crystal & space group & system & theory & remark & energy of formation [eV/atom] & experiment \\
\hline
NbMo5 & Cmmm & - & HSE06 hybrid DFT & - & -0.1 & - \\
zinc iodide & P$\bar{3}$m1 & - & r2SCAN+rVV10 & - & -0.8 & formation enthalpy = -208 kJ/mol (CdI2 type) \\
AlMo$_4$ & I4/m & - & PET-OMat-S (machine-learned potential) & - & -0.1 & - \\
BiHgSrNa & F$\bar{4}$3m & - & DFT (PBEsol) & - & -0.6 & - \\
thallium(I) nitrate & R3m & - & vdW-DF-cx & doubtful: it relaxed to a cell whose proportions differ from the given one's by over 8% & -0.7 & TlNO3 (Pnma): formation enthalpy = -242.6 kJ/mol (298.15 K) \\
Hg$_2$Cd$_2$MgSe$_5$ & R3m & - & DFT (PBEsol) & - & -0.5 & - \\
CdCsP & P6$_3$/mmc & - & PET-OMat-S (machine-learned potential) & - & -0.3 & - \\
Sn$_2$HfS$_6$ & R$\bar{3}$ & - & MACE-MPA-0+D3(BJ) (machine-learned potential) & - & -0.9 & - \\
Hf3AuCu2 & P4/mmm & - & vdW-DF-cx & doubtful: it includes the strain energy of another functional's geometry & -0.2 & - \\
Cd2Al3InO8 & R-3m & - & DFT (PBEsol) & - & -2.2 & - \\
Ti$_2$SiGe & Cmmm & - & rSCAN & - & -0.5 & - \\
CrLi$_2$O$_2$ & P$\bar{3}$m1 & - & r2SCAN meta-GGA & not the ground state & -1.7 & - \\
ZnAgZr$_4$ & P4/mmm & - & MACE-MPA-0 (machine-learned potential) & - & -0.2 & - \\
monoclinic AlNbO4 & C2/m & - & r2SCAN meta-GGA & - & -3.1 & - \\
BiAgCuKCl$_6$ & R3 & - & vdW-DF-cx & doubtful: it relaxed to a cell whose proportions differ from the given one's by over 8% & -1.1 & - \\
CuPtY$_2$ & Fm$\bar{3}$m & - & mBEEF & - & -0.8 & - \\
In$_2$Ga$_2$P$_3$Bi & Cmm2 & - & r2SCAN meta-GGA & - & -0.2 & - \\
NbFr$_2$OF$_5$ & I4mm & - & BLYP & doubtful: it includes the strain energy of another functional's geometry & -3.1 & - \\
CaSrO$_4$ & P2/c & - & HSE06 hybrid DFT & - & -1.9 & - \\
Pt$_3$RhMo$_4$ & Amm2 & - & PET-OMat-S (machine-learned potential) & - & -0.3 & - \\
AlHf$_2$SiGe & Imm2 & - & r2SCAN meta-GGA & - & -0.6 & - \\
Al$_2$Nb$_2$Ti & P4/mbm & - & MACE-MPA-0 (machine-learned potential) & - & -0.3 & - \\
Au$_3$Cr & Pm$\bar{3}$m & - & r2SCAN meta-GGA & - & -0.1 & - \\
WC-type niobium nitride & P$\bar{6}$m2 & - & PET-MAD-S 1.6 (machine-learned potential) & - & -1.4 & NbN (ε, hexagonal, P63/mmc): formation enthalpy = -234 kJ/mol \\
Nb3Ru2Mo & Amm2 & - & HSE06 hybrid DFT & - & -0.1 & - \\
Ga$_2$Ru$_2$YC & P4/mmm & - & SevenNet-0 (machine-learned potential) & - & -0.5 & - \\
Al$_3$In$_2$As$_3$P$_2$ & R3m & - & DFT (PBEsol) & - & -0.4 & - \\
Cu$_2$AgFrTeSe & C2/m & 2/2 superlattice & r2SCAN meta-GGA & - & -0.4 & - \\
Al$_3$In$_3$Sb$_2$As$_4$ & P3m1 & - & MACE-MPA-0 (machine-learned potential) & - & -0.2 & - \\
Bi$_2$Sn$_3$Cd$_3$AsSb$_3$ & Cm & - & DFT (PBEsol) & - & 0.1 & - \\
Be$_3$MgSe$_4$ & P$\bar{4}$3m & - & SOGGA & - & -0.8 & - \\
LuB$_2$C$_2$ & I4/mcm & - & LAK & - & -0.4 & - \\